Calculated properties

* clean (10-10) surface of InN, neutral Sb atom on N's site, 1.61 nm² supercell: RPBE//r2SCAN+rVV10 (remark: r2SCAN+rVV10 missed its lab check; includes a rearrangement of the surface) segregation energy from the 6th to the 3rd atomic layer, negative if favorable -0.75 eV